When a two-dimensional crystal of ZrTiSn₂S₄Se₄ is calculated with DFT-HSE06 (remark: doubtful: it includes the strain energy of another functional's geometry), the mixing energy relative to isostructural TiSnS₂Se₂ and ZrSnS₂Se₂ sheets is 4.283 meV atom⁻¹.